{"compound": "AgVF6", "space_group": "P42/mcm", "system": "neutral V vacancy, 32-atom cell", "method": "DD-PBE0", "remark": "doubtful", "theoretical max. energy gap near E_F [eV]": 0.790}